Simulation summary

GSFE-curve midpoint (u/b = 0.5, b = 1/6[11-2]) on (111) in random fcc Ag0.75Pd0.25, segregation not included by PBEsol on r²SCAN geometries (remark: not checked against measurements) => generalized stacking fault energy 150 mJ/m²
the midpoint of the slip by 1/6[11-2] on (111) in a random fcc Cu0.917Al0.083 alloy, without segregation by PBEsol on r²SCAN geometries (remark: not checked against measurements) => generalized stacking fault energy 162 mJ/m²
GSFE-curve midpoint (u/b = 0.5, b = 1/6[11-2]) on (111) in random fcc Cu0.833Ga0.167, segregation not included by PBEsol on r²SCAN geometries (remark: not checked against measurements) => generalized stacking fault energy 133 mJ/m²
random bcc W0.5Mo0.5 at a shear displacement of b/2 on the (110) plane (b = 1/2[1-11]), segregation not included by r2SCAN (remark: not checked against measurements) => generalized stacking fault energy 1759 mJ/m²